Within transition-state theory on rev-vdW-DF2//r2SCAN+rVV10, the reaction O-H* + HfCl4 → O-HfCl3* + HCl at a full inhibitor layer of butanethiol (bound by BuSH + NH2* → C4H9S* + NH3; 3.8 per nm²) on aminated (001) facet of monoclinic HfO2 with bridge sites occupied by NH2 at 3.8 groups/nm² and OH at 3.8 groups/nm² (in-plane cell area 1.06 nm², pressure of the gas 10 Pa) (remark: not checked against measurements; from a constrained structure, not a true saddle; other bonds change too; the slab has a lower form; the top is only an upper limit; the top may be a constrained point on the way into the layer; with estimated vibrations) is found to have a log10 of the net rate per site in s⁻¹, ignoring competing reactions (150 °C) of -7.1, a log10 of the net rate per site in s⁻¹, ignoring competing reactions (250 °C) of -5.9 and a log10 of the net rate per site in s⁻¹, ignoring competing reactions (350 °C) of -5.1.
The reaction Ru(chd)(CO)3 → C9H7O3Ru* + H* (by C-H scission; Ru(chd)(CO)3 = tricarbonyl(1,3-cyclohexadiene)ruthenium) on native oxide of tungsten, modeled as amorphous WO3 with 4.1 OH per nm² (in-plane cell area 1.46 nm², pressure of the gas 10 Pa) was studied in transition-state theory on rev-vdW-DF2//r2SCAN+rVV10 (remark: this method missed its lab check on sticking probabilities; a by-product's leaving isn't counted; a higher saddle may lie on the way; an unconfirmed saddle; an upper limit; one patch of a glass that a learned potential made; other bonds change too; the product can fall back, so it assumes a further step that takes 1 s; the product isn't quite the equation's; with estimated vibrations), where its log10 of the net rate per site in s⁻¹, ignoring competing reactions (150 °C) equals -22.2, its log10 of the net rate per site in s⁻¹, ignoring competing reactions (250 °C) equals -20.8, its log10 of the net rate per site in s⁻¹, ignoring competing reactions (350 °C) equals -19.8 and its log10 of the net rate per site in s⁻¹, ignoring competing reactions (450 °C) equals -19.1.
Within transition-state theory on r2SCAN+rVV10, the reaction Mo(CO)3(cht·H)* + H2 → Mo(CO)2(cht·H)(H2)* + CO on methylated amorphous SiO2 (a model of SiOCH), with 2.8 Si-CH3 and 1.4 OH per nm², carrying the product of O-H* + Mo(cht)(CO)3 → O-Mo(CO)3(cht·H)* (in-plane cell area 1.45 nm², pressure of the gas 10 Pa) (remark: not checked against measurements; an unconfirmed saddle; one patch of a glass that a learned potential made; the ligand could probably leave far faster unaided; the precursor's own reaction is doubtful; the slab may have a lower form; with estimated vibrations) is found to have a log10 of the net rate per site in s⁻¹, ignoring competing reactions (150 °C) of -10.1, a log10 of the net rate per site in s⁻¹, ignoring competing reactions (250 °C) of -7.8, a log10 of the net rate per site in s⁻¹, ignoring competing reactions (350 °C) of -6.2 and a log10 of the net rate per site in s⁻¹, ignoring competing reactions (450 °C) of -5.0.
Within transition-state theory on rev-vdW-DF2//r2SCAN+rVV10, the reaction Ru(EtCp)2 → C14H17Ru* + H* (by C-H scission; Ru(EtCp)2 = bis(ethylcyclopentadienyl)ruthenium) at a full inhibitor layer of p-toluidine (bound by toluidine → C7H8N* + ½ H2; 1.9 per nm²) on clean (0001) facet of Ru (in-plane cell area 1.57 nm², pressure of the gas 10 Pa) (remark: not checked against measurements; assumes that the H is carried off; with estimated vibrations) is found to have a log10 of the net rate per site in s⁻¹, ignoring competing reactions (150 °C) of -10.9, a log10 of the net rate per site in s⁻¹, ignoring competing reactions (250 °C) of -9.2 and a log10 of the net rate per site in s⁻¹, ignoring competing reactions (350 °C) of -7.9.
Within transition-state theory on rev-vdW-DF2//r2SCAN+rVV10, the reaction [C4H9S]* + Mo(MeCp)(CO)2(NO) → MeCp* + [C4H9S]Mo(CO)2(NO) (Mo(MeCp)(CO)2(NO) = dicarbonyl(methylcyclopentadienyl)(nitrosyl)molybdenum) at a full inhibitor layer of butanethiol (bound by BuSH → C4H9S* + ½ H2; 6.1 per nm²), less one molecule per cell, on clean (110) facet of W (in-plane cell area 1.48 nm², pressure of the gas 10 Pa) (remark: not checked against measurements; from a constrained structure, not a true saddle; the final products' energy is unknown; the reference layer relaxed to a lower form; with estimated vibrations) is found to have a log10 of the net rate per site in s⁻¹, ignoring competing reactions (150 °C) of -37.8, a log10 of the net rate per site in s⁻¹, ignoring competing reactions (250 °C) of -31.6 and a log10 of the net rate per site in s⁻¹, ignoring competing reactions (350 °C) of -27.3.
The reaction Mo(CO)6 → Mo(CO)5* + CO* at a full inhibitor layer of acetic acid (bound by AcOH → C2H3O2* + ½ H2; 5.6 per nm²), less one molecule per cell, on bare TiN(100) surface (in-plane cell area 1.78 nm², pressure of the gas 10 Pa) was studied in transition-state theory on rev-vdW-DF2//r2SCAN+rVV10 (remark: not checked against measurements; a higher saddle may lie on the way; the product can fall back, so it assumes a further step that takes 1 s; with estimated vibrations), where its log10 of the net rate per site in s⁻¹, ignoring competing reactions (150 °C) equals -14.2, its log10 of the net rate per site in s⁻¹, ignoring competing reactions (250 °C) equals -14.5 and its log10 of the net rate per site in s⁻¹, ignoring competing reactions (350 °C) equals -14.7.
Within transition-state theory on optB88-vdW//r2SCAN+rVV10, the reaction Hf(NMe2)4 → C8H23HfN4* + H* (by C-H scission; Hf(NMe2)4 = tetrakis(dimethylamido)hafnium) at a full inhibitor layer of octylphosphonic acid (bound by OctPO3H2 → PC8H18O3* + ½ H2; 5.4 per nm²), less one molecule per cell, on clean (111) facet of Cu (in-plane cell area 1.48 nm², pressure of the gas 10 Pa) (remark: not checked against measurements; from a constrained structure, not a true saddle; the final products' energy is unknown; the inhibitors move aside, over an unknown barrier; the reference layer relaxed to a lower form; with estimated vibrations) is found to have a log10 of the net rate per site in s⁻¹, ignoring competing reactions (150 °C) of -56.5, a log10 of the net rate per site in s⁻¹, ignoring competing reactions (250 °C) of -46.7 and a log10 of the net rate per site in s⁻¹, ignoring competing reactions (350 °C) of -40.1.
The reaction O-[C3H9Si]* + Hf(NMe2)4 → O-Hf(NMe2)3* + [C3H9Si]NMe2 (Hf(NMe2)4 = tetrakis(dimethylamido)hafnium) at a full inhibitor layer of (dimethylamino)trimethylsilane (bound by SiMe3(NMe2) + H* → SiC3H9* + C2H7N; 3.3 per nm²), less one molecule per cell, on Si0.5Ge0.5(100) with OH on the Si end and H on the Ge end of each dimer, placed on alternate sides of the row (in-plane cell area 1.22 nm², pressure of the gas 10 Pa) was studied in transition-state theory on r2SCAN+rVV10 (remark: not checked against measurements; from a constrained structure, not a true saddle; one random arrangement of the alloy; with estimated vibrations), where its log10 of the net rate per site in s⁻¹, ignoring competing reactions (150 °C) equals -26.6, its log10 of the net rate per site in s⁻¹, ignoring competing reactions (250 °C) equals -22.8 and its log10 of the net rate per site in s⁻¹, ignoring competing reactions (350 °C) equals -20.1.
The reaction Ru(EtCp)2 → C14H17Ru* + H* (by C-H scission, and then H2O leaves to the gas; Ru(EtCp)2 = bis(ethylcyclopentadienyl)ruthenium) at a full inhibitor layer of 3-hexyne (bound by hexyne + H* → C6H11*; 2.8 per nm²), less one molecule per cell, on w-CoO(0001) with a bridging OH density of 5.7 × 10¹⁴ cm⁻² (Co native oxide model) (in-plane cell area 1.40 nm², pressure of the gas 10 Pa) was studied in transition-state theory on rev-vdW-DF2//r2SCAN+rVV10 (remark: not checked against measurements; this method nearly closes the oxide's gap; with estimated vibrations), where its log10 of the net rate per site in s⁻¹, ignoring competing reactions (150 °C) equals -11.2, its log10 of the net rate per site in s⁻¹, ignoring competing reactions (250 °C) equals -8.8 and its log10 of the net rate per site in s⁻¹, ignoring competing reactions (350 °C) equals -7.5.
The reaction Cl* + Hf(NEtMe)4 → NEtMe* + HfCl(NEtMe)3 (Hf(NEtMe)4 = tetrakis(ethylmethylamido)hafnium) on β-Si3N4(0001) (surface coverage per nm²: 6.0 Cl, 6.0 NH) (in-plane cell area 1.50 nm², pressure of the gas 10 Pa) was studied in transition-state theory on optB88-vdW//r2SCAN+rVV10 (remark: r2SCAN+rVV10 missed its lab check on sticking probabilities), where its log10 of the net rate per site in s⁻¹, ignoring competing reactions (150 °C) equals -25.9, its log10 of the net rate per site in s⁻¹, ignoring competing reactions (250 °C) equals -22.2, its log10 of the net rate per site in s⁻¹, ignoring competing reactions (350 °C) equals -19.6 and its log10 of the net rate per site in s⁻¹, ignoring competing reactions (450 °C) equals -17.8.
The reaction O-H* + Ru(cymene)(chd) → O-Ru(chd)(cymene·H)* (Ru(cymene)(chd) = (1,3-cyclohexadiene)(p-cymene)ruthenium) on hydroxylated monoclinic ZrO2(-111), with 4.5 bridging OH per nm² (1.33 nm² cell, gas at 10 Pa) was studied in transition-state theory on HSE06-D3(BJ)//r2SCAN+rVV10 (remark: r2SCAN+rVV10 missed its lab check on sticking probabilities; a lower path may exist; the product can fall back, so it assumes a further step that takes 1 s; with estimated vibrations), where its log10 of the net rate per site in s⁻¹, ignoring competing reactions (150 °C) equals -18.2, its log10 of the net rate per site in s⁻¹, ignoring competing reactions (250 °C) equals -16.3, its log10 of the net rate per site in s⁻¹, ignoring competing reactions (350 °C) equals -16.2 and its log10 of the net rate per site in s⁻¹, ignoring competing reactions (450 °C) equals -16.0.
Within transition-state theory on rev-vdW-DF2//r2SCAN+rVV10, the reaction MoF6 → MoF5* + F* at a full inhibitor layer of aniline (bound by aniline → C6H6N* + ½ H2; 2.6 per nm²) on clean (110) facet of Mo (in-plane cell area 1.54 nm², pressure of the gas 10 Pa) (remark: not checked against measurements; each molecule is taken to wait as the bound ion; the adsorbed precursor is ionized, so this holds only at about one per cell; the inhibitors move aside, over an unknown barrier; the product can fall back, so it assumes a further step that takes 1 s; with estimated vibrations) is found to have a log10 of the net rate per site in s⁻¹, ignoring competing reactions (250 °C) of -4.0, a log10 of the net rate per site in s⁻¹, ignoring competing reactions (400 °C) of -3.5 and a log10 of the net rate per site in s⁻¹, ignoring competing reactions (550 °C) of -4.5.
Within transition-state theory on r2SCAN+rVV10, the reaction O-[C5H10F3Si]* + MoCl5 → O-MoCl4* + [C5H10F3Si]Cl at a full inhibitor layer of (dimethylamino)dimethyl(3,3,3-trifluoropropyl)silane (bound by SiMe2(C2H4CF3)(NMe2) + H* → SiC5H10F3* + C2H7N; 1.8 per nm²) on amorphous Al2O3 film surface with an areal OH density of 7.2/nm² (in-plane cell area 1.11 nm², pressure of the gas 10 Pa) (remark: not checked against measurements; a higher saddle may lie on the way; an unconfirmed saddle; one patch of a glass that a learned potential made; other bonds change too; the slab has a lower form; with estimated vibrations) is found to have a log10 of the net rate per site in s⁻¹, ignoring competing reactions (250 °C) of -7.2, a log10 of the net rate per site in s⁻¹, ignoring competing reactions (400 °C) of -6.1 and a log10 of the net rate per site in s⁻¹, ignoring competing reactions (550 °C) of -5.5.
Within transition-state theory on rev-vdW-DF2//r2SCAN+rVV10, the reaction C2H5O* → C2H4O + H* at a full inhibitor layer of ethanol (bound by EtOH → C2H5O* + ½ H2; 5.4 per nm²) on clean (0001) facet of Co (in-plane cell area 1.47 nm²) (remark: r2SCAN+rVV10 missed its lab check on layers' densities and losses; the loss may only thin the layer) is found to have a log10 of the net rate per site in s⁻¹, ignoring competing reactions (150 °C) of 3.4, a log10 of the net rate per site in s⁻¹, ignoring competing reactions (250 °C) of 5.2, a log10 of the net rate per site in s⁻¹, ignoring competing reactions (350 °C) of 6.5 and a log10 of the net rate per site in s⁻¹, ignoring competing reactions (450 °C) of 7.4.